PBE+D3(BJ) gives trigonal ZrSnS4 (#164) an incompressibility of 37 GPa.

WC gives hexagonal MoReS3Se (#187) an electronic density of states near the Fermi level (within about 0.4 eV) of 0.382 states/eV per atom.

GGA-PBEsol gives rhombohedral LiBiTiSnO6 (#146) (+0.75% uniaxial strain along [11-20]) a strain energy of 0.287 meV/atom and a uniaxial tensile stress (negative in compression) of 0.945 GPa.

GGA-PBEsol gives orthorhombic ordered Mg0.75Zn0.25O (#65) (-2.4% uniaxial strain along [010], other dimensions held) a computed minimum direct energy gap of 3.442 eV.